Calculated properties

1. neighbouring In_B + V_N pair in unsupported monolayer h-BN: HSE06 stable charge state at midgap Fermi level 0.00 e, q_max (stable charge states) 1 e, most negative thermodynamically stable charge -1 e
2. Cu-for-Se substitution in a freestanding 2H-phase WSe2 monolayer: rev-vdW-DF2 stable charge state at midgap Fermi level 0.00 e
3. single Li atom adsorbed on a suspended 2H-MoS2 monolayer: r2SCAN+rVV10 stable charge state at midgap Fermi level 1 e
4. Ta on Mo's site in free-standing monolayer MoSSe (Janus 2H): dielectric-dependent range-separated hybrid r2SCAN stable charge state at midgap Fermi level -1 e, q_max (stable charge states) 1 e, most negative thermodynamically stable charge -1 e
5. Pd-for-Se substitution in a freestanding 2H-phase MoSe2 monolayer: rev-vdW-DF2 stable charge state at midgap Fermi level 0.00 e
6. single In atom adsorbed on a suspended 2H-MoTe2 monolayer: rev-vdW-DF2 stable charge state at midgap Fermi level 1 e
7. an adatom of Ti on free-standing monolayer WS2 (2H) under 4% biaxial tension: r2SCAN+rVV10 stable charge state at midgap Fermi level 0.00 e
8. Y substitutional at the Hf site of freestanding single-layer 1T-HfS2: rev-vdW-DF2 stable charge state at midgap Fermi level -1 e
9. free-standing single layer of 1T-ZrS2 with one adsorbed nickel atom: r2SCAN+rVV10 stable charge state at midgap Fermi level 0.00 e
10. S on Se's site in free-standing monolayer GaSe: dielectric-dependent range-separated hybrid r2SCAN stable charge state at midgap Fermi level 0.00 e, sole stable charge state 0.00 e
11. free-standing single layer of 1T-HfSe2 with one adsorbed selenium atom: r2SCAN+rVV10 stable charge state at midgap Fermi level 0.00 e